* Fe2Mo3O12 in P-1: r2SCAN+U energy separation to the next valence band of the same spin 0.05 eV